Na2S in P42/mnm
functional: LDA+SOC
remark: doubtful
hole mass (harmonic mean over directions): 0.943 m_e